Calculated properties

According to HSE06 on r2SCAN geometries, an O atom (bonded to 2 In and 2 Zn; 3.44 Å from the defect) at interstitial H (charge +1; as a hydroxyl; nearest metals Ga at 2.4 Å, Ga at 2.5 Å, Ga at 2.5 Å, Ga at 2.6 Å and Zn at 2.8 Å) in a-InGaZnO$_4$ at a low density of 5.24 g/cm³ (remark: such values missed their lab check; a learned potential made the glass) has a ¹⁷O quadrupole coupling constant (C_Q) of -3.09 MHz.